HSE06 predicts that ZrRh2Ga in Fm-3m (remark: doubtful: it includes the strain energy of another functional's geometry) has a formation energy of -1.09 eV per atom. PBEsol predicts that Ti3Mo in #63 has an energy relative to the Immm structure of 24.96 meV/atom. MACE-MPA-0 (machine-learned potential) predicts that LaBiAl2O6 in #44 has a volume of 11.4 Å³ per atom. optPBE-vdW predicts that TaMoAsP in #44 has a formation energy of -0.53 eV per atom. rVV10 predicts that VSnTeS2Se in #8 has a volume of 24.8 Å³ per atom. HSE06 gives CsGaCdCl6 in #149 a volume of 32.5 Å³ per atom. rSCAN gives CTe2 in #64 (remark: doubtful: it includes the strain energy of another functional's geometry) an energy relative to the Pa-3 structure of -4.95 meV/atom. LAK predicts that Hf5RhRu4 in #123 (biaxially strained by +2% in the (001) plane) has a theoretical band gap of 0.00 eV.